Simulation summary

At the r2SCAN level, the (100) face of tetragonal Sc4TiSb5 [I4/mmm] (d_slab = 8.1 Å) shows an average nearest-neighbor distance of 2.831 Å, a vertical distance between the film's topmost and bottommost nuclei of 6.725 Å and a shortest interatomic distance d_min of 2.702 Å. At the r2SCAN level, the (10-10) face of hexagonal MgYAl [P-62m] (d_slab = 12.6 Å) shows an average nearest-neighbor distance of 2.934 Å, a vertical distance between the film's topmost and bottommost nuclei of 11.50 Å and a shortest interatomic distance d_min of 2.830 Å. At the PBEsol level, a (0001)-oriented slab of Sc4Pd2Ag (~15 Å thick, indexed on the ordered crystal's axes, outermost Sc replaced by Lu) shows an average nearest-neighbor distance of 2.804 Å, a z_max − z_min of the atomic positions of 13.33 Å and a shortest interatomic distance between a substituted site and the remainder of the film of 2.929 Å. According to HSE06, the (010) face of monoclinic MgHgSe2 [Cm] (d_slab = 10.7 Å) has an average nearest-neighbor distance of 2.563 Å, a vertical distance between the film's topmost and bottommost nuclei of 9.059 Å and a shortest interatomic distance d_min of 2.504 Å. According to PBEsol, the (010) surface of Fe4Co3PtNi2 [Amm2] (3.6 Å film) has an average nearest-neighbor distance of 2.404 Å, a vertical distance between the film's topmost and bottommost nuclei of 2.309 Å and a shortest interatomic distance d_min of 2.340 Å. At the HSE06 level, the (100) face of tetragonal Na2HgSnSe4 [I-4] (d_slab = 16.8 Å) shows an average nearest-neighbor distance of 2.622 Å, a vertical distance between the film's topmost and bottommost nuclei of 16.14 Å and a shortest interatomic distance d_min of 2.472 Å. At the r2SCAN level, cubic Cs2CrF6 [Fm-3m] (remark: doubtful: the cells may differ in a second way, such as a distortion that only some of them made, so their differences needn't come from the stated change) shows an average nearest-neighbor distance of 2.132 Å and a shortest interatomic distance d_min of 1.830 Å. At the HSE06 level, the (010) surface of RbAu2PSe4 [I222] (4.0 Å film) shows an average nearest-neighbor distance of 2.465 Å, a vertical distance between the film's topmost and bottommost nuclei of 2.710 Å and a shortest interatomic distance d_min of 2.235 Å. According to r2SCAN, the (100) surface of TaRh2Zn [I4/mmm] (4.1 Å film) has an average nearest-neighbor distance of 2.598 Å, a vertical distance between the film's topmost and bottommost nuclei of 2.529 Å and a shortest interatomic distance d_min of 2.548 Å. According to PBEsol, the (110) surface of Mg3ZrAu2 [Pmc21] (8.1 Å film) has an average nearest-neighbor distance of 2.751 Å, a vertical distance between the film's topmost and bottommost nuclei of 7.819 Å and a shortest interatomic distance d_min of 2.551 Å. At the HSE06 level, the (11-20) face of trigonal TlMnSbI6 [P312] (d_slab = 11.3 Å) shows an average nearest-neighbor distance of 2.878 Å, a vertical distance between the film's topmost and bottommost nuclei of 11.56 Å and a shortest interatomic distance d_min of 2.707 Å. At the r2SCAN level, the (10-11) face of rhombohedral Sc2Hf2Co3 [R-3m] (d_slab = 11.2 Å) shows an average nearest-neighbor distance of 2.545 Å, a vertical distance between the film's topmost and bottommost nuclei of 10.22 Å and a shortest interatomic distance d_min of 2.477 Å. According to r2SCAN, the (11-20) surface of 1T-PdSe2 [P-3m1] (3.8 Å film) has an average nearest-neighbor distance of 2.380 Å, a vertical distance between the film's topmost and bottommost nuclei of 1.481 Å and a shortest interatomic distance d_min of 2.353 Å. At the r2SCAN level, the (11-20) face of hexagonal Nb4NiInC2 [P-6m2] (d_slab = 7.8 Å) shows an average nearest-neighbor distance of 2.268 Å, a vertical distance between the film's topmost and bottommost nuclei of 6.375 Å and a shortest interatomic distance d_min of 2.054 Å. At the PBEsol level, the (100) face of tetragonal NpAsS [P4/nmm] (d_slab = 5.7 Å) shows an average nearest-neighbor distance of 2.664 Å, a vertical distance between the film's topmost and bottommost nuclei of 3.833 Å and a shortest interatomic distance d_min of 2.629 Å. At the r2SCAN level, the (10-10) face of hexagonal Y3PdIn2Al3 [P-62m] (d_slab = 18.5 Å) shows an average nearest-neighbor distance of 2.812 Å, a vertical distance between the film's topmost and bottommost nuclei of 17.17 Å and a shortest interatomic distance d_min of 2.674 Å. At the PBEsol level, a (11-20)-oriented slab of HgGeS (~9 Å thick, outermost Ge replaced by Sn) shows an average nearest-neighbor distance of 2.526 Å, a z_max − z_min of the atomic positions of 7.718 Å and a shortest interatomic distance between a substituted site and the remainder of the film of 2.513 Å. According to r2SCAN, the (10-11) face of rhombohedral La6Al7 [R-3m] (d_slab = 14.9 Å) has an average nearest-neighbor distance of 3.010 Å, a vertical distance between the film's topmost and bottommost nuclei of 14.39 Å and a shortest interatomic distance d_min of 2.790 Å. According to r2SCAN, the (010) face of monoclinic Sc3Hf2NbN6 [C2/m] (d_slab = 14.1 Å) has an average nearest-neighbor distance of 2.161 Å, a vertical distance between the film's topmost and bottommost nuclei of 12.46 Å and a shortest interatomic distance d_min of 2.038 Å. According to r2SCAN, the (100) surface of YZnSn2 [P4/nmm] (6.5 Å film) has an average nearest-neighbor distance of 2.864 Å, a vertical distance between the film's topmost and bottommost nuclei of 4.907 Å and a shortest interatomic distance d_min of 2.610 Å. At the HSE06 level, the (11-20) face of rhombohedral Cd3Hg2Se5 [R3m] (d_slab = 6.5 Å) shows an average nearest-neighbor distance of 2.607 Å, a vertical distance between the film's topmost and bottommost nuclei of 4.709 Å and a shortest interatomic distance d_min of 2.580 Å. At the r2SCAN level, the (100) surface of ZrPd2Au [I4/mmm] (6.0 Å film) shows an average nearest-neighbor distance of 2.798 Å, a vertical distance between the film's topmost and bottommost nuclei of 4.101 Å and a shortest interatomic distance d_min of 2.759 Å. According to r2SCAN, the (110) face of tetragonal Nb5Mo4Al [P4/mmm] (d_slab = 6.9 Å) has an average nearest-neighbor distance of 2.714 Å, a vertical distance between the film's topmost and bottommost nuclei of 5.067 Å and a shortest interatomic distance d_min of 2.678 Å. At the PBEsol level, the (100) surface of YMn2GeSi [I4mm] (7.7 Å film) shows an average nearest-neighbor distance of 2.454 Å, a vertical distance between the film's topmost and bottommost nuclei of 6.062 Å and a shortest interatomic distance d_min of 2.284 Å.